DFT results

Ti4Ag3Au5 (I4mm) (I4mm order with 60% unlike pairs) was studied in TPSS (remark: doubtful: it includes the strain energy of another functional's geometry), where its energy relative to the Imm2 order equals 1.356 meV/atom. Within RPA@r2SCAN, BCsF₂H₂ (#115) (Pmm2 configuration, 67% heteroatomic pairs) is found to have an energy relative to the Imm2 order of 6.294 meV/atom. Within DFT-LDA, NiP₃Si₂ (#8) (Cm configuration) (remark: doubtful: it includes the strain energy of another functional's geometry) is found to have an energy relative to the Imm2 order of 45.00 meV/atom. Cu₂KNaS₂ (#58) was studied in HSE (remark: doubtful: it includes the strain energy of another functional's geometry), where its energy relative to the Imm2 order equals -1.685 meV/atom. CsNa₂RbSSe (#6) was studied in r²SCAN, where its energy relative to the Imm2 order equals -0.851 meV/atom. SSeSn₃Te (#5) (C2 configuration, 71% heteroatomic pairs) was studied in r2SCAN+rVV10 (remark: doubtful: it includes the strain energy of another functional's geometry), where its energy relative to the Imm2 order equals -4.111 meV/atom. Ag₂GeS₃ (#8) was studied in SOGGA (remark: doubtful: it includes the strain energy of another functional's geometry), where its energy relative to the Imm2 order equals 104.7 meV/atom. Within DFT-LDA, As₂Se₂TiZr (#12) (remark: doubtful: it includes the strain energy of another functional's geometry) is found to have an energy relative to the Imm2 order of 0.797 meV/atom.